We ran HSE06 on a Nb_Sr center in strontium dialuminate [C2/c, no. 15] (1 in 4) and found that its a-axis lattice constant is 12.90 angstrom, its unit-cell edge length b is 9.009 angstrom, its c lattice constant is 5.517 angstrom, its average of the 7 shortest interatomic distances from the doping site is 2.635 angstrom and its ΔV_atom/V_atom is -1.843 %.
We ran HSE03+SOC on YZrBi (1 0 0) [I4/mmm, no. 139] (8.5 Å film) and found that its computed bandgap is 0.00 eV.
When Al2GeTe (1 1 0) [I-42d, no. 122] (10.5 Å film) is calculated with SCAN, the CBM depth below vacuum is 4.38 eV.
When ScHfRuIr [Imm2, no. 44] is calculated with LDA, the computed bandgap is 0.00 eV.
When In2GaN3 [P-4m2, no. 115] is calculated with r2SCANh, the computed widest band gap in the vicinity of the Fermi level is 0.913 eV and the computed energy gap between occupied and unoccupied states is 0.913 eV.
When VTaC2 (1 0 0) [C2/m, no. 12] (6.5 Å film) is calculated with vdW-DF (remark: doubtful: it includes the strain energy of another functional's geometry), the surface energy σ is 1.41 J m-2.
We ran r²SCAN on an isolated sheet of AcPtI and found that its computed widest band gap in the vicinity of the Fermi level is 1.022 eV and its computed energy gap between occupied and unoccupied states is 1.022 eV.
When a neutral O interstitial in Mn3WO6 [R-3] (40-atom cell, from the pure elements) is calculated with r2SCAN+rVV10 (remark: not the ground state; doubtful: it includes the strain energy of another functional's geometry), the formation energy E_f is -1.14 eV.